DFT results

With HSE06, we obtain for interfacial N_Si in the C49-TiSi2(021)/Si(110) contact (1.19×10¹⁴ per cm²) (remark: another sort of site lies lower; a lone dopant may differ; an idealized interface; the same calculation in r2SCAN failed its lab check) a change in electron barrier height upon doping of -0.17 eV.
With HSE06 + spin-orbit coupling, we obtain for the InP0.9375As0.0625/InP0.6875As0.3125 interface, pseudomorphic on InP(001) a CBO (InP0.6875As0.3125 relative to InP0.9375As0.0625) of -0.119 eV, a VBO (InP0.9375As0.0625 relative to InP0.6875As0.3125) of -0.170 eV, a calculated band gap E_g of InP0.9375As0.0625 of 1.309 eV and a calculated band gap E_g of InP0.6875As0.3125 of 1.020 eV.
With r2SCAN+rVV10, we obtain for a Ni(110) [Fm-3m]/La2SiO5(100) [P2_1/c] stack a shortest interfacial contact distance of 2.00 angstrom and an interface dipole potential step ΔV of 1.91 eV.
With r2SCAN+rVV10, we obtain for monolayer W0.25Mo0.75Se2 stacked on monolayer HfNCl an areal binding energy of 14.62 meV/Å², an interlayer distance of 3.489 angstrom and a potential step due to the interface dipole of 0.08 eV.